[transition-state theory on ωB97M-V//r²SCAN+rVV10] amorphous HfO2 with 6.7 OH per nm², reaction O-H* + Hf(NMe2)4 → O-Hf(NMe2)3* + HNMe2 (Hf(NMe2)4 = tetrakis(dimethylamido)hafnium) at a full inhibitor layer of dichlorodimethylsilane (bound by SiMe2Cl2 + H* → SiC2H6Cl* + HCl; 3.3 per nm²), 1.19 nm² cell, gas at 10 Pa (remark: not checked against measurements; one patch of a glass that a learned potential made; with estimated vibrations): log10 of the rate constant from the adsorbed state in s⁻¹ at 250 °C = -17.3